Q: What does DFT-HSE06 give for the (100) surface of ordered Mg0.2Cd0.8Se (I-4, no. 82) (film thickness 9.6 Å)?
A: The IP is 6.10 eV.

Task: estimate the DFT-r2SCAN result for the neutral O vacancy (V_{O}) (next to 2 Rh) in Ba4RhO6 (I4/mmm, no. 139) (33 atoms per supercell).
Answer: electronic density of states near the Fermi level (within about 0.4 eV) 0.376 states/eV per atom

Q: What does DFT-r2SCAN give for Ge7SbSi16 (Pm) (middle pair)?
A: The minimum Sb–Sb separation is 3.900 angstrom.

Task: estimate the DFT-PBEsol result for the (100) surface of SrRuGe3 (I4mm, no. 107) (film thickness 8.9 Å).
Answer: surface energy per unit area 1.03 J m-2

Q: What does OFR2 give for a (100)-oriented film of YPdBC (~9 Å thick, indexed on the ordered crystal's axes, outermost Pd replaced by Cu)?
A: The electronic density of states near the Fermi level (within about 0.2 eV) is 0.317 states/eV per atom.

Q: What does DFT-HSE06 give for the (110) surface of HgSnBi2 (Fm-3m) (10.8 Å film) (remark: doubtful)?
A: The work function Φ is 4.07 eV.

Task: estimate the SevenNet-l3i5 (machine-learned potential) result for the neutral In vacancy (V_{In}) (site 2 of 2) in ordered In0.75Al0.25N (Amm2, no. 38) (32-atom supercell, elemental reference states).
Answer: energy of formation 6.06 eV

Q: What does r2SCAN+rVV10 give for the (10-11) surface of Cr2Pd2C (R-3m, no. 166) (film thickness 4.8 Å) (remark: doubtful: the run may have ended in a false, metastable or unconverged electronic or spin state)?
A: The work function Φ is 4.54 eV.

Q: What does DFT-PBEsol give for Sn on the Sb site (Sn_{Sb}) in Ca2Pd3Sb (P6_3/mmc, no. 194) (1 of 6 replaced)?
A: The ΔE_sub is 0.24 eV.

Task: estimate the PET-OMAD-S (machine-learned potential) result for a neutral B interstitial in Ba2Cu4SnSb3 (P-4m2) (30-atom cell, from the pure elements).
Answer: energy of formation 1.90 eV

Task: estimate the MEAM (force field) result for the (001) surface of MoPd12 (Im-3) (3.7 Å film).
Answer: surface energy per unit area 1.46 J m-2

Q: What does DFT (LDA) give for the neutral Mo vacancy (V_{Mo}) (site 2 of 2) in ZrMoN2 (R-3, no. 148) (48-atom supercell, elemental reference states) (remark: doubtful: it includes the strain energy of another functional's geometry)?
A: The energy of formation is 2.18 eV.

Task: estimate the HSE12s result for C on the B site (C_{B}) in MgRh2PtB (P4/mmm, no. 123) (1 of 8 replaced).
Answer: electronic density of states near the Fermi level (within about 0.4 eV) 0.437 states/eV per atom

Task: estimate the DFT-HSE06 result for the (001) surface of Cs2PbBrI3 (Immm, no. 71) (film thickness 9.5 Å).
Answer: theoretical E_gap 2.45 eV

Task: estimate the DFT-r2SCAN result for Br on the C site (Br_{C}) (site 3 of 4) in 8H-SiC (3.12% Br-doped).
Answer: a 3.104 angstrom, c lattice constant 20.29 angstrom, ⟨d⟩ from the doped site to its 4 NNs 2.397 angstrom and volume change per atom 2.394 %

Task: estimate the PET-OMAD-S (machine-learned potential) result for a neutral S-on-P antisite defect (S_{P}) in Sc4Sb2PS (P2/m, no. 10) (32-atom supercell, elemental reference states).
Answer: energy of formation -0.84 eV